Within r2SCAN on HSE06 geometries, Tc on Si's site in diamond cubic Si in Fd-3m (charge 0, spin 1/2, about D2d symmetry, nucleus: Si with 4 Si at 2.36 Å, 7.69 Å from the atom with the most spin, mean of 4 alike) (remark: the isotropic part lacks core polarization) is found to have a Si-29 contact hyperfine constant of -1.74 MHz and a b(²⁹Si) (A∥ = a + 2b) of -0.34 MHz. The point defect Ga_{Si} in beta-Si3N4 in P63/m (charge 0, spin 1/2, about Cs symmetry, nucleus: Si with 4 N at 1.73 to 1.74 Å, 3.35 Å from the atom with the most spin, mean of 4 alike) was studied in DD-PBE0 on HSE06 geometries (remark: the isotropic part lacks core polarization), where its Si-29 contact hyperfine constant equals 4.39 MHz and its b(²⁹Si) (A∥ = a + 2b) equals -0.50 MHz.